Simulation summary

compound  space group  system  functional  remark  result
BaSrPt2Zn3  Cm  on the lattice of BaSrPt2Al3  HSE06  -  electronic DOS in a window of about ±0.2 eV centered on the Fermi energy 0.441 states/eV per atom
IrRuY  Imma, no. 74  (001)-plane biaxial strain: -2.4%  r2SCAN  doubtful: the average over energy may be far from the value at the Fermi level itself, and can even change the other way  electronic DOS in a window of about ±0.2 eV centered on the Fermi energy 0.898 states/eV per atom
Cl  I4/mmm  -  r2SCAN+rVV10  -  electronic DOS in a window of about ±0.2 eV centered on the Fermi energy 0.406 states/eV per atom; avg. Fermi velocity v_F 12.22 10⁵ m/s
PtGe3Ni2Si3  Amm2, no. 38  -  rSCAN  -  electronic DOS in a window of about ±0.2 eV centered on the Fermi energy 0.381 states/eV per atom
MgCa  Pm-3m  -  MS-B86bl  -  electronic DOS in a window of about ±0.2 eV centered on the Fermi energy 0.863 states/eV per atom
Al2Ta2Ti  P4/mbm, no. 127  lattice fixed to that of TiMo2Al2  PBEsol  -  electronic DOS in a window of about ±0.2 eV centered on the Fermi energy 0.629 states/eV per atom; Hill shear modulus 127.9 GPa; Young's modulus E in the Hill approximation 321.6 GPa; elastic modulus C11 370.1 GPa; elastic modulus C12 114.7 GPa; elastic modulus C13 176.7 GPa
GaPtTi4  I422, no. 97  -  r2SCAN  -  electronic DOS in a window of about ±0.2 eV centered on the Fermi energy 1.230 states/eV per atom
Co6WTa  Pmm2, no. 25  (001)-plane biaxial strain: +2%  MS-PBEl  -  electronic DOS in a window of about ±0.2 eV centered on the Fermi energy 0.594 states/eV per atom; DOS spin polarization near E_F -2.71 %; maximum local spin moment 1.219 μ_B
CoNi4  R-3m  -1.2% uniaxial strain along [0001]  PBEsol+SOC  -  electronic DOS in a window of about ±0.2 eV centered on the Fermi energy 1.352 states/eV per atom; maximum local spin moment 1.650 μ_B; highest atom-resolved orbital moment m_L in absolute value 0.070 μ_B
AuNi4Ti  F-43m, no. 216  P = 10 GPa  HSE06  -  electronic DOS in a window of about ±0.2 eV centered on the Fermi energy 0.361 states/eV per atom
Pt2MoSe6  C2/m, no. 12  -  HLE17  -  electronic DOS in a window of about ±0.2 eV centered on the Fermi energy 0.420 states/eV per atom; DOS spin polarization near E_F 73.12 %; maximum local spin moment 2.359 μ_B
Al2Ga3N4P  R3m, no. 160  +1.2% axial strain in the [0001] direction  MS-B86bl  -  electronic DOS in a window of about ±0.2 eV centered on the Fermi energy 0.058 states/eV per atom
Hf2InP  P63/mmc  +1.5% biaxial strain in the (0001) plane  SCAN+rVV10  -  electronic DOS in a window of about ±0.2 eV centered on the Fermi energy 0.300 states/eV per atom
Ag4Au3Mg2  C2/m, no. 12  P = 20 GPa  HSE06  -  electronic DOS in a window of about ±0.2 eV centered on the Fermi energy 0.206 states/eV per atom
Sn2CoFe4  R-3m, no. 166  -  SCAN+rVV10  -  electronic DOS in a window of about ±0.2 eV centered on the Fermi energy 0.453 states/eV per atom; DOS spin polarization near E_F -32.22 %; maximum local spin moment 2.811 μ_B
Pt2Co4Fe2Mn  P3m1, no. 156  -  PBEsol  -  electronic DOS in a window of about ±0.2 eV centered on the Fermi energy 1.286 states/eV per atom; DOS spin polarization near E_F -35.95 %; maximum local spin moment 2.732 μ_B